DFT results

A (001) slab of bcc iron (film thickness 7.1 Å) was studied in LDA, where its density of states N(E) averaged over approximately E_F ± 0.2 eV equals 1.319 states/eV per atom, its spin polarisation of the electronic states near the Fermi level equals -29.31 % and its maximum atom-resolved spin moment equals 2.846 μ_B. Within LDA, the (001) surface of CdSe (Fm-3m) (11.5 Å film) (remark: doubtful) is found to have a density of states N(E) averaged over approximately E_F ± 0.2 eV of 0.225 states/eV per atom.